GGA-PBEsol run on AlAsO4 (space group F-43m) finished: B0 = 108 GPa; vs experimental value: AlAsO4 (trigonal, P3121): bulk modulus = 36 GPa
HSE run on Hf3Mo (space group Immm) finished: B0 = 127 GPa